Computed values

At the HSE06 ΔSCF on r²SCAN geometries level, an O atom (neighbours Zn at 1.92 Å (which has 3 O), In at 2.10 Å (5 O), Zn at 2.11 Å (5 O), In at 2.19 Å (5 O); 2.94 Å from the defect) at an O vacancy holding one H (charge +1; as H on metal; the missing O was bonded to 1 In and 3 Zn; nearest metals Zn at 1.9 Å, Zn at 1.9 Å, In at 2.4 Å, Zn at 2.8 Å and In at 3.0 Å) in indium zinc oxide (amorphous, 1 In per 2 Zn) (remark: not checked against measurements; a learned potential made the glass; includes a lasting rearrangement of the glass; without the cell's charged background, about 0.2 eV higher per unit of positive charge) shows an O 1s XPS binding energy shift vs. the mean over O atoms in the defect-free film of 0.16 eV.
At the GGA-PBEsol level, layered hexagonal (held flat) AlN with Mg on 8.33% of the cation sites and Si on 8.33% of the cation sites (clamped to the wurtzite phase's (0001) plane at -1% biaxial strain, one quasi-random Al40Mg4Si4N48 cell) (remark: not checked against measurements) shows an energy relative to the wurtzite film of 459.3 meV per formula unit.
At the PBEsol ΔSCF on r²SCAN+rVV10 geometries level, an N atom (in C6H18N3Ti; bonded to 2 C and Ti, and to Ni of the surface) of the adsorbed product of the step Ti(NMe2)4 → Ti(NMe2)3* + NMe2* on clean Ni(111) (coverage 1.20 per nm²) (remark: not checked against measurements; the product may have lower forms) shows a N 1s binding energy shift with respect to N bound to 2 C and one Ti in gas-phase TDMAT (work function of the adsorbate-free surface added) of 0.79 eV.
According to RPBE, H GB diffusion, Σ5 (001) twist boundary in fcc Cu (remark: the same calculation in r2SCAN missed its lab check) has an E_seg relative to the most stable bulk Cu site (negative = bound) of -0.15 eV.
According to PBEsol on HSE06 geometries, a pair made of a substitutional tungsten impurity at the hafnium site and an oxygen interstitial (W_Hf–O_i) in HfZrO4 (hafnium zirconate) in Pc (polar orthorhombic phase, Hf and Zr in alternate (001) planes, charge -2, spin 1, about C1 symmetry, nucleus: Hf with 8 O at 2.07 to 2.35 Å, 3.5 Å from the atom with the most spin) has an atomic spin population (Voronoi partitioning) of 0.013 electrons.
At the LAK on r²SCAN geometries level, an O atom (bonded to 2 In and 1 Ga; to 2 In and 2 Ga without the defect; 2.32 Å from the defect) at an O vacancy (charge +2; the missing O was bonded to 2 In and 2 Ga; nearest metals Ga at 2.2 Å, Ga at 2.3 Å, In at 2.3 Å, In at 2.4 Å and Ga at 3.6 Å) in indium gallium oxide (amorphous, 3 In per 1 Ga) (remark: such values missed their lab check; a learned potential made the glass) shows a ¹⁷O quadrupolar coupling constant C_Q of 3.82 MHz.
At the harmonic transition-state theory on RPBE//rev-vdW-DF2 level, the reaction Co(CH3C(O)CC(CH3)O)(acac)* → Co(acac)* + CH3C(O)CC(CH3)O* on Co/Si-terminated CoSi2(110) (acac: acetylacetonate) (remark: the barrier may be too low, as DFT didn't follow the whole path; the barrier may be far too high, as the path may not begin at the reactant's lowest pose) shows a log10 of the forward rate coefficient in s⁻¹ at 200 °C of 5.1, a log10 of the forward rate coefficient in s⁻¹ at 300 °C of 6.3 and a log10 of the forward rate coefficient in s⁻¹ at 400 °C of 7.2.
At the HISS level, model-3 Si dangling bond (back-bonds: 2 Si, 1 O) near SiO2 on Si(001) (0.7 Å into the Si from interface 2, total charge -1, reaction: Si-H + H in a bond of the channel → bare Si + H2) (remark: one path at one site in one model; the bonds that change differ from those named; the same calculation in HSE06 missed its lab check) shows an energy of the initial state relative to the neutral dangling bond alone, H2 in the gas and an electron at the conduction edge of Si of -0.04 eV.
At the DFT-LDA level, ZrO2 in the tetragonal P42/nmc phase with 12.5% lanthanum and 6.25% tungsten substitution on the cation sublattice (stress-free, one quasi-random Zr26La4W2O64 cell) (remark: not checked against measurements; the tetragonal cell is distorted, and is tetragonal only on average; the cell is held, and may deform if free) shows an ε_∞ (mean) of 5.59.
According to LAK on r²SCAN geometries, a Ga atom (bonded to 4 O; 3.25 Å from the defect) at an O vacancy holding one H (charge -1; as H on metal; the missing O was bonded to 2 In, 1 Ga and 1 Zn; nearest metals In at 1.8 Å, Zn at 1.9 Å, Ga at 2.3 Å, In at 2.6 Å and Zn at 3.0 Å) in amorphous InGaZnO4 (remark: such values missed their lab check; a learned potential made the glass; it may ionize in a larger cell; metals trap two of the electrons, and in HSE06 such forms are almost never as stable as charge +1) has a nuclear quadrupole coupling constant C_Q of ⁷¹Ga of 19.7 MHz.
At the r²SCAN level, a bromine interstitial (Br_i) in RuAl (ruthenium monoaluminide) in Pm-3m (most stable site, Br next to 2 Al and 4 Ru, host Al displaced off the lattice sites, Br taken from HBr with release of H2) (remark: not checked against measurements; the small cell strains the interstitial, raising its energy) shows a dissolution energy neglecting zero-point vibrations of 7.47 eV and a solution energy E_sol including zero-point energy of 7.50 eV.
According to r²SCAN, a Zn atom (bonded to 3 O; 3.48 Å from the defect) at an O vacancy holding one H (charge +1; as H on metal; the missing O was bonded to 1 In and 3 Zn; nearest metals Zn at 2.0 Å, Zn at 2.1 Å, In at 2.4 Å, Zn at 2.8 Å and Zn at 3.4 Å) in indium zinc oxide (amorphous, 1 In per 3 Zn) (remark: not checked against measurements; a learned potential made the glass; without the cell's charged background, about 0.2 eV higher per unit of positive charge; with the core hole its sign may differ) has a Zn 1s binding energy shift without final-state effects, relative to the Zn average in the defect-free film of 0.99 eV and an initial-state ΔBE(Zn 1s) vs. the same atom without the defect of 0.05 eV.